Calculated properties

With LAK on r2SCAN geometries, we obtain for an O atom (bonded to 2 In and 2 Zn; 3.58 Å from the defect) at an O vacancy holding two H (charge +2; as one H on metal and a hydroxyl; the missing O was bonded to 1 In, 1 Ga and 1 Zn; nearest metals Ga at 1.6 Å, Zn at 2.0 Å, Zn at 3.0 Å, In at 3.0 Å and In at 3.6 Å) in amorphous InGaZnO4 with a low mass density of 5.24 g cm⁻³ (remark: such values missed their lab check; a learned potential made the glass; the sign means little, as η is near 1) a ¹⁷O C_Q of 2.64 MHz.